DFT results

r2SCAN+U+rVV10 gives CsMn2SnBr8 in P-3 a volume per atom of 32.5 Å^3/atom.
r2SCAN+rVV10 gives C14H14Sn in P-1 a m_e* at 24° from [101] of 3.2 m0 and a m_e* at 4° from [10−1] of 7.7 m0.
r2SCAN+U predicts that Cu6FeO8 in Fm-3m has an Im ε_inter at ħω = 0.5 eV of 5.8, an Im ε_inter at ħω = 0.75 eV of 6.7, an Im ε_inter at ħω = 1 eV of 7.6, an Im ε_inter at ħω = 1.25 eV of 5.7, an Im ε_inter at ħω = 1.5 eV of 3.0 and an Im ε_inter at ħω = 2 eV of 3.1.
r2SCAN+rVV10 gives AgGaIBr3 in P1 a C44 of 7.6 GPa, a C55 of 8.7 GPa, a C66 of 5.3 GPa, a C14 of 0.0 GPa, a C15 of -1.4 GPa and a C16 of -1.8 GPa.
r2SCAN predicts that SrCaGa4 in Immm has a wavelength of the reflectance dip of 480 nm and a reflectance at the dip minimum of 30 %.
r2SCAN gives the 193Ir Mössbauer spectrum of NdIr2 in Fd-3m an Ir IS vs. Ir metal of 1.01 mm/s.
r2SCAN gives LaY5In3 in P63/mcm a theoretical band gap of 0.00 eV.
r2SCAN gives CoAl6 in Cmcm a CIELAB lightness of 86, a redness (a*) of 0.00, a CIELAB b* of 4 and a C* (CIELAB color) of 4.
r2SCAN gives Ti3Zn2 in I4/mmm a σ_abs/V for a small spherical nanoparticle in water at λ = 400–700 nm of 15 μm²/μm³ and a σ_abs/V for a small spherical nanoparticle in water at λ = 700–1350 nm of 4.7 μm²/μm³.
r2SCAN predicts that La2Nb2N5 in C2/m has an unscreened free-carrier plasma energy ħω_p of 2.45 eV, a lowest bare plasma energy over all polarisations of 1.78 eV, an energy of the lowest plasmon mode of 0.86 eV, an interband transition threshold of 0.84 eV, an extent of the optically clear region above the plasmon energy of 0.00 eV and an α_s (opaque sample) of 70 %.
r2SCAN gives NdCrAsO in P4/nmm a rigidity modulus of 39.4 GPa, a modulus of elasticity of 102 GPa, a transverse contraction ratio of 0.29, a calculated density of 6.57 g cm⁻³, a modulus of hydrostatic compression of 80.9 GPa and a universal elastic anisotropy index of 0.43.
r2SCAN predicts that Zn7Ga3 in C2/m has a bulk elastic modulus of 72 GPa.
r2SCAN predicts that Mg2RhGa3 in P6_3/mmc has a width of the hyperbolic frequency range of 0.00 eV and an average interband contribution to Im(ε) in the 800–2500 nm range of 26.
r2SCAN gives MnRuBe4 in F-43m a volume per atom of 9.3 Å^3/atom.
HSE06 gives Au8In2Sn in Immm a theoretical band gap of 0.00 eV.
r2SCAN predicts that YInWO6 in P4_2nm has a theoretical minimum direct band gap with spin-orbit coupling of 2.81 eV.
r2SCAN+rVV10 predicts that TlSn2Cl5 in I4/mcm has a formation energy from the elements of -1.24 eV/atom.
r2SCAN predicts that ScPdZn11 in C2/m has a mean Bader atomic volume of scandium of 12.7 Å3, a mean Bader atomic volume of palladium of 18.2 Å3 and a mean Bader atomic volume of zinc of 14.7 Å3.
r2SCAN gives BaAu2GaGe in I-4m2 a rigidity modulus of 25.5 GPa, a modulus of elasticity of 67.8 GPa, a transverse contraction ratio of 0.33, a calculated density of 9.63 g cm⁻³, a modulus of hydrostatic compression of 65.8 GPa and a universal elastic anisotropy index of 1.0.
r2SCAN gives La4CoInTe in Cmcm a Te 5p PDOS at E_F (states/eV/Te atom) of 0.034.
r2SCAN gives Sr5Ge2 in C2/c (remark: metallic, and in good metals electrons carry most of the heat) a K/G of 1.65, a longitudinal wave speed c_L of 3.40 km/s, a transverse elastic wave velocity v_t of 1.97 km/s, an average sound velocity of 2.18 km/s, a Θ_D of 193 K and a κ_ph,min of 0.36 W m-1 K-1.
r2SCAN shifted to the HSE06 gap gives TaO(AsO4) in P4/n a n(0) of 1.94, an ε_∞ of 3.78, a n(589 nm) of 1.98, a long-wavelength birefringence of 0.091, a birefringence at a wavelength of 589 nm of 0.102 and a V-number of 37.
r2SCAN predicts that La2Ag2Si3 in Cmcm has an unscreened free-carrier plasma energy ħω_p of 2.36 eV, a lowest bare plasma energy over all polarisations of 1.43 eV, an energy of the lowest plasmon mode of 13.80 eV, an α_s (opaque sample) of 49 %, a T_lum (film thickness 10 nm) of 21 % and a width of the hyperbolic frequency range of 0.00 eV.
r2SCAN gives Y3IrSe2 in Fddd an Y 4d PDOS at E_F (states/eV/Y atom) of 0.89, an Ir 5d PDOS at E_F (states/eV/Ir atom) of 0.12 and a Se 4p PDOS at E_F (states/eV/Se atom) of 0.13.
r2SCAN gives Co6Ge2C in P4/mmm an electron occupation of the 3d subshell per cobalt atom of 7.8, an occupied Co 3d band centre relative to E_F of -2.48 eV, an electron occupation of the 4s subshell per germanium atom of 1.5, an occupied Ge 4s band centre relative to E_F of -10.07 eV, an electron occupation of the 4p subshell per germanium atom of 3.1 and an occupied Ge 4p band centre relative to E_F of -4.83 eV.
r2SCAN gives CrRhAl5 in P4/mmm a real dielectric function ε_1(633 nm) of 2.1 and an ε″(633 nm) of 20.
r2SCAN predicts that Sc5NiPt4 in P4/mmm has a σ_abs/V for a small spherical nanoparticle in water at λ = 400–700 nm of 30 μm²/μm³ and a σ_abs/V for a small spherical nanoparticle in water at λ = 700–1350 nm of 5.9 μm²/μm³.
r2SCAN gives Rh2FeIn in P4/mmm an Im ε_inter at ħω = 3 eV of 16 and an Im ε_inter at ħω = 5 eV of 6.1.
r2SCAN gives SrRhAl2 in Cmcm a N(E_F) of 0.49 per eV per atom.
r2SCAN+U gives NiZrTeO6 in P-31c an electron band mass of 0.64 m0.
r2SCAN gives Ti4GeN2S in P-6m2 a closest Ti–N contact distance of 2.10 Å, a closest Ti–S contact distance of 2.48 Å and a closest Ti–Ge contact distance of 2.71 Å.
r2SCAN+rVV10 predicts that ordered Mg0.5Zn0.5Se in Pmn2_1 has an electron band mass of 0.18 m0.